DFT results

interstitial O in a stack of amorphous SiO2 between W(110) electrodes with 1.8 more O per nm², 2.0 Å from the electrode's outer plane at interface 2, 8.8×10¹³ per cm²; DFT (PBEsol) (remark: one site in one model; not checked against measurements); E_f(EF,electrode) relative to molecular O2 -3.87 eV
Al site occupied by La in a stack of amorphous Al2O3 between two W(110) contacts with an extra 6.2 O per nm², 2.9 Å from the electrode's outer plane at interface 1, at a site bonded to 4 O, 8.8×10¹³ per cm²; hybrid DFT (HSE06) (remark: one site in one model; includes a wider rearrangement of the stack; a hybrid's energy for a metal is a doubtful reference; not checked against measurements); formation energy at the electrode's Fermi level (against double hcp La and fcc Al) 0.06 eV
F replacing O in the TiN(001)/m-HfO2(010)/TiN(001) stack with 7.5 additional O per square nanometre, in monoclinic HfO2, 7.4 Å from the outermost electrode layer at interface 1, site with 3 Hf nearest neighbours, areal density 9.4×10¹³ cm⁻²; LAK (remark: one site in one model; not checked against measurements); E_f(EF,electrode) relative to molecular F2 and molecular O2 -0.36 eV
O interstitial in a stack of monoclinic HfO2(010) between two Mo(110) electrodes, 1.4 Å from the outermost atomic plane of the electrode at interface 2, 9.4×10¹³ cm⁻²; hybrid DFT (HSE06) (remark: one site in one model; not checked against measurements); E_f(EF,electrode) relative to molecular O2 -4.72 eV
Ti substituting for Hf in an orthorhombic Hf0.5Zr0.5O2 capacitor with TiN(111) electrodes and 5.6 additional O atoms per nm², depth 3.0 Å in the orthorhombic Hf0.5Zr0.5O2 film, measured from the electrode's outer plane at interface 1, site with 7 O nearest neighbors, 6.3×10¹³ cm⁻²; hybrid DFT (HSE06) (remark: one site in one model; includes a false magnetism of the electrode; far spins add noise; a hybrid's energy for a metal is a doubtful reference; not checked against measurements); formation energy at the electrode's Fermi level (against hcp Ti and hcp Hf) -0.11 eV
interstitial Cl atom in a stack of amorphous SiO2 between two Mo(110) electrodes, with 1.8 excess O atoms per nm², 1.9 Å from the outermost atomic plane of the electrode at interface 1, 8.9×10¹³ cm⁻²; DFT (PBEsol) (remark: one site in one model; not checked against measurements); E_f(EF,electrode) relative to molecular Cl2 -2.83 eV
Si on Mo's site in a stack of amorphous Al2O3 between Mo(110) electrodes, interface 1, electrode-side interfacial plane, coordination 3 Al + 10 Mo, 8.9×10^13 cm^-2; DFT (PBEsol) (remark: one site in one model; includes a wider rearrangement of the stack; not checked against measurements); formation energy at the electrode's Fermi level (against Si and bcc Mo) -0.86 eV
O_i in a stack of amorphous HfO2 between W(110) electrodes at 6.2 excess O per square nanometre, at a depth of 3.4 Å into the electrode from interface 1, 8.8×10¹³ cm⁻²; DFT (PBEsol) (remark: one site in one model; includes a wider rearrangement of the stack; not checked against measurements); E_f(EF,electrode) relative to molecular O2 -0.14 eV
an O vacancy in a stack of amorphous HfO2 between Pt(111) electrodes, 2.1 Å from the electrode's outer plane at interface 2, at a site bonded to 2 Hf + 1 Pt, 9.9×10¹³ per cm²; DFT (PBEsol) (remark: one site in one model; not checked against measurements); E_f(EF,electrode) relative to molecular O2 1.83 eV; energy to transfer this site's O into an inner interstitial site of the electrode (negative if energetically favourable) 2.97 eV; interface segregation energy of O from this site, nearer interface (negative if favourable) 0.28 eV
Si site occupied by Y in a stack of amorphous SiO2 between two Ru(0001) contacts with an extra 1.1 O per nm², 2.6 Å from the electrode's outer plane at interface 1, at a site bonded to 4 O, 10.5×10¹³ per cm²; DFT (PBEsol) (remark: one site in one model; not checked against measurements); formation energy at the electrode's Fermi level (against hcp Y and Si) -1.75 eV
La-substituted Al site in an a-Al2O3 stack with TaN(001) electrodes on both sides and 4.8 more O per square nanometre, site in the amorphous Al2O3 film with 4 O bonds, 8.6 Å from the electrode's outermost plane at interface 2, 8.0×10¹³ cm⁻²; LAK (remark: one site in one model; the defect moves or rebonds away from this site; includes a wider rearrangement of the stack; not checked against measurements); formation energy at the electrode's Fermi level (against double hcp La and fcc Al) 0.84 eV
interstitial O in a stack of monoclinic ZrO2(010) between TiN(001) electrodes with 5.5 more O per nm², 2.4 Å inside the electrode from interface 1, 9.2×10¹³ per cm²; hybrid DFT (HSE06) (remark: one site in one model; the defect moves or rebonds away from this site; not checked against measurements); E_f(EF,electrode) relative to molecular O2 -0.92 eV